{"compound": "ZrTi2PtSi4", "space_group": "Pm", "method": "r2SCAN+rVV10", "D(E) averaged from about 0.2 eV below to about 0.2 eV above EF [states/eV per atom]": 0.456}
{"compound": "Co2AgCu3", "space_group": "P4/mmm", "method": "DFT (r2SCAN)", "D(E) averaged from about 0.2 eV below to about 0.2 eV above EF [states/eV per atom]": 0.454, "spin polarisation in the vicinity of the Fermi level [%]": -42.42, "highest spin moment of any atom [Bohr magnetons]": 1.952}
{"compound": "In2NSb", "space_group": "P3m1", "method": "SCAN", "D(E) averaged from about 0.2 eV below to about 0.2 eV above EF [states/eV per atom]": 0.338}
{"compound": "Rh2GeAs", "space_group": "Pmc2_1", "method": "DFT (PBEsol)", "D(E) averaged from about 0.2 eV below to about 0.2 eV above EF [states/eV per atom]": 0.190}
{"compound": "Sc2HfNiCu2Al3", "space_group": "Amm2", "method": "DFT (r2SCAN)", "D(E) averaged from about 0.2 eV below to about 0.2 eV above EF [states/eV per atom]": 0.524}
{"compound": "LaYFe2CGe2", "space_group": "Cm", "method": "DFT (PBEsol)", "D(E) averaged from about 0.2 eV below to about 0.2 eV above EF [states/eV per atom]": 0.532}
{"compound": "α-WC", "system": "-1.5% isotropic strain within the (11-20) plane", "method": "MS-PBEl", "D(E) averaged from about 0.2 eV below to about 0.2 eV above EF [states/eV per atom]": 0.144, "strain-induced change in total energy [meV atom⁻¹]": 13.15, "mean biaxial stress (tension positive) [GPa]": -13.66}
{"compound": "NbRh7", "space_group": "Fm-3m", "method": "TM", "D(E) averaged from about 0.2 eV below to about 0.2 eV above EF [states/eV per atom]": 1.037}
{"compound": "RhGa2", "space_group": "P4/mmm", "system": "on the lattice of CoGa2", "method": "DFT (PBEsol)", "D(E) averaged from about 0.2 eV below to about 0.2 eV above EF [states/eV per atom]": 0.394, "mean magnitude of the group velocity on the Fermi surface [10⁵ m/s]": 8.046}
{"compound": "Sr3PtAl2InSb2", "space_group": "Amm2", "method": "DFT (PBEsol)", "D(E) averaged from about 0.2 eV below to about 0.2 eV above EF [states/eV per atom]": 0.302}
{"compound": "Zr2FeSi2", "space_group": "C2/m", "method": "DFT (LDA)", "D(E) averaged from about 0.2 eV below to about 0.2 eV above EF [states/eV per atom]": 0.566}
{"compound": "ZrTe", "space_group": "Fm-3m", "method": "vdW-DF-cx", "D(E) averaged from about 0.2 eV below to about 0.2 eV above EF [states/eV per atom]": 1.026, "mean magnitude of the group velocity on the Fermi surface [10⁵ m/s]": 5.815, "energy relative to the P-6m2 phase [meV atom⁻¹]": 404.5}
{"compound": "NbPt", "space_group": "P4/nmm", "system": "fixed NbCu cell", "method": "DFT (LDA)", "D(E) averaged from about 0.2 eV below to about 0.2 eV above EF [states/eV per atom]": 0.629}
{"compound": "Sn2PtTe6", "space_group": "P-3m1", "method": "LDA+SOC", "D(E) averaged from about 0.2 eV below to about 0.2 eV above EF [states/eV per atom]": 0.469}
{"compound": "MgCu4P2", "space_group": "R-3m", "method": "WC", "D(E) averaged from about 0.2 eV below to about 0.2 eV above EF [states/eV per atom]": 0.149}
{"compound": "Cr5PtPdNi3", "space_group": "Amm2", "method": "DFT (PBEsol)", "remark": "doubtful", "D(E) averaged from about 0.2 eV below to about 0.2 eV above EF [states/eV per atom]": 1.113, "spin polarisation in the vicinity of the Fermi level [%]": 25.29, "highest spin moment of any atom [Bohr magnetons]": 2.236}
{"compound": "Hf6CoSe2", "space_group": "P-62m", "system": "+0.8% [1-100] uniaxial strain", "method": "DFT (r2SCAN)", "D(E) averaged from about 0.2 eV below to about 0.2 eV above EF [states/eV per atom]": 0.484, "strain-induced change in total energy [meV atom⁻¹]": 0.560, "uniaxial stress (+ tensile, − compressive) [GPa]": 1.309}
{"compound": "4H-Ag", "system": "-2% [11-20] uniaxial strain", "method": "PBEsol+SOC", "D(E) averaged from about 0.2 eV below to about 0.2 eV above EF [states/eV per atom]": 0.277, "mean magnitude of the group velocity on the Fermi surface [10⁵ m/s]": 13.53}
{"compound": "CrIr3Ru2", "space_group": "Amm2", "method": "rSCAN", "D(E) averaged from about 0.2 eV below to about 0.2 eV above EF [states/eV per atom]": 0.751}
{"compound": "IrCo2Cu2Al", "space_group": "Imm2", "method": "r2SCAN+rVV10", "remark": "doubtful: the average over energy may be far from the value at the Fermi level itself, and can even change the other way", "D(E) averaged from about 0.2 eV below to about 0.2 eV above EF [states/eV per atom]": 0.701}
{"compound": "IrCo4Ag", "space_group": "P3m1", "method": "optB86b-vdW", "D(E) averaged from about 0.2 eV below to about 0.2 eV above EF [states/eV per atom]": 0.854, "spin polarisation in the vicinity of the Fermi level [%]": -32.86, "highest spin moment of any atom [Bohr magnetons]": 1.682}
{"compound": "Cr3Fe2Ni2", "space_group": "Imm2", "system": "15 GPa", "method": "DFT (PBEsol)", "remark": "doubtful", "D(E) averaged from about 0.2 eV below to about 0.2 eV above EF [states/eV per atom]": 1.164, "spin polarisation in the vicinity of the Fermi level [%]": 7.41, "highest spin moment of any atom [Bohr magnetons]": 1.382}
{"compound": "Sr2HfNbS6", "space_group": "P4/mmm", "method": "DFT (PBEsol)", "D(E) averaged from about 0.2 eV below to about 0.2 eV above EF [states/eV per atom]": 0.219}
{"compound": "Pb2CaNAs", "space_group": "P4/mmm", "method": "DFT (PBEsol)", "D(E) averaged from about 0.2 eV below to about 0.2 eV above EF [states/eV per atom]": 0.377}